| Formula | Symmetry | Theory | Resistivity rise at 300 K [% per K] | Resistivity at 77 K [μΩ cm] | Resistivity of 8nm wire along best of three axes at 300 K [μΩ cm] | Current weighted mean free path at 300 K [nm] | Drude lifetime at 300 K [fs] | Electronic thermal conductivity by Wiedemann Franz at 300 K [W/(m K)] |
|---|---|---|---|---|---|---|---|---|
| Zr6AuIn | Pm-3 | r2SCAN meta-GGA | 0.36 | 8.2 | 68 | 4.2 | 9.9 | 15 |